First-principles data

grain-boundary diffusion of Cu along the (20-21)[1-210] symmetric tilt boundary of hcp Ru was studied in PBEsol (remark: the same calculation in r2SCAN missed its lab check), where its solute segregation energy from the preferred site in bulk ruthenium (negative for binding) equals -0.55 eV.